Simulation summary

hcp Ru(0001) roughened by a two-layer-high mound of about one monolayer of its own atoms, lateral cell area of 101 Å²
functional: LAK + Boltzmann transport
remark: the same calculation in r2SCAN missed its lab check
diffuseness 1 - p of electron scattering (share of drift momentum lost, 0 if specular): 0.836
added resistivity times thickness per surface of a thick film: 6.00 μΩ cm nm